When a Cr(Ge) center in germanium (at the measured lattice, charge -1, spin 3/2, about C3v symmetry, nucleus: Ge with 4 Ge at 2.43 to 2.45 Å, 6.12 Å from the atom with the most spin, mean of 3 alike) is calculated with HSE (remark: may be spin-contaminated; sensitive to the k-mesh; the isotropic part lacks core polarization), the isotropic ⁷³Ge hyperfine coupling a is -2.58 MHz and the axial ⁷³Ge hyperfine coupling b (A∥ = a + 2b) is -0.04 MHz.